Computed values

r2SCAN+rVV10 gives a neutral As atom on C's site in H-covered diamond (111) surface (surface supercell of 0.88 nm²) (remark: this method missed its lab check; a carrier lies partly on the slab's underside; its electronic state is in doubt) a ΔE_seg from layer 8 to layer 2 (negative values favour segregation) of -1.70 eV, an energy of segregation from the 8th to the 3rd atomic layer (negative when favoured) of -0.60 eV, a segregation energy from the eighth atomic layer to the fourth atomic layer (negative if favourable) of -0.17 eV and a segregation energy from layer 8 to the surface layer, with the site's H released as ½ H2 gas (negative if favorable) of -5.90 eV.